* GeSe₂ (amorphous), one He atom: r2SCAN+rVV10 (remark: not checked against measurements; a learned potential made the glass) solution energy at the lowest site (from the free gas, negative if bound, median over 5 cells) -0.02 eV, solution energy at the lowest site with zero-point energy (from the free gas, negative if bound, median over 5 cells) 0.00 eV
* amorphous Ta3N5, one H2 molecule: r2SCAN on r2SCAN+rVV10 geometries (remark: not checked against measurements; a learned potential made the glass; for the intact gas, which may also react with the glass) solution energy at the lowest site (from the free gas, negative if bound, median over 5 cells) 0.34 eV
* In₂O₃ (amorphous), one He atom: PBE0-D3(BJ) on r2SCAN+rVV10 geometries (remark: not checked against measurements; a learned potential made the glass) solution energy at the lowest site (from the free gas, negative if bound, median over 5 cells) 0.44 eV
* LaAlO₃ (amorphous), one N2 molecule: r2SCAN on r2SCAN+rVV10 geometries (remark: not checked against measurements; a learned potential made the glass; in some cells counted from a lower form of the glass) solution energy at the lowest site (from the free gas, negative if bound, median over 5 cells) 0.93 eV
* WO₃ (amorphous), one N2 molecule: r2SCAN+rVV10 (remark: not checked against measurements; a learned potential made the glass; its cells are open ones, with large voids; in some cells counted from a lower form of the glass) solution energy at the lowest site (from the free gas, negative if bound, median over 3 cells) -0.33 eV, solution energy at the lowest site with zero-point energy (from the free gas, negative if bound, median over 3 cells) -0.30 eV
* CaMgSi₂O₆ (amorphous), one H2O molecule: rev-vdW-DF2 on r2SCAN+rVV10 geometries (remark: not checked against measurements; a learned potential made the glass; for the intact gas, which may also react with the glass) solution energy at the lowest site (from the free gas, negative if bound, median over 5 cells) -1.19 eV
* HfAl₂O₅ (amorphous), one triplet O2 molecule: r2SCAN on r2SCAN+rVV10 geometries (remark: not checked against measurements; a learned potential made the glass; the search can miss sites where the gas takes an electron or reacts; in some cells the gas is partly an ion, which semilocal DFT favours, or some of the gas's spin passes to the glass) solution energy at the lowest site (from the free gas, negative if bound, median over 5 cells) 0.99 eV